Simulation summary

| formula | case | method | remark | HOMO energy referenced to vacuum at the atom-bearing face [eV] | lowest unoccupied level relative to vacuum on the atom side [eV] |
|---|---|---|---|---|---|
| one Pb atom on free-standing monolayer 1T-HfSe2 with one Se vacancy in the upper face | where it lands from above, in a periodic sheet of 47 atoms | r²SCAN+rVV10 | the spin state depends on the k-mesh | -4.85 | -4.76 |
| Ga/1H-WS2 free-standing monolayer with two adjacent top-face S monovacancies (one Ga atom) | where it lands from above, in a periodic sheet of 79 atoms | r²SCAN+rVV10 | - | -5.17 | -4.67 |
| Re adatom on a free-standing 1H-WS2 monolayer with two neighbouring V_S2 column vacancies, top and bottom S missing in each | where it lands, in a periodic sheet of 77 atoms | r²SCAN+rVV10 | - | -5.16 | -4.63 |
| Pt on free-standing pristine 1L 1H-WSe2 under +6% biaxial strain (tensile) | where it lands, in a periodic sheet of 81 atoms | r²SCAN+rVV10 | - | -5.32 | -4.56 |
| one Cs atom on a substrate-free GaSe single layer with an isolated Se vacancy in the uppermost Se plane | where it lands from above, in a periodic sheet of 63 atoms | HSE06+rVV10 on r²SCAN+rVV10 geometries | - | -3.96 | -3.16 |
| free-standing h-BN monolayer with one six-membered ring removed, plus one Cs adatom | where it lands, in a periodic sheet of 66 atoms | r²SCAN+rVV10 | - | -3.54 | -2.29 |
| single Re atom on freestanding monolayer 1H-WSe2 with one W and its six coordinating Se atoms removed | where it lands, in a periodic sheet of 74 atoms | r²SCAN+rVV10 | - | -5.40 | -4.82 |
| Na on free-standing pristine 1L 1H-WSe2 under +6% biaxial strain (tensile) | where it lands, in a periodic sheet of 81 atoms | r²SCAN+rVV10 | the spin state depends on the k-mesh | -4.04 | -3.94 |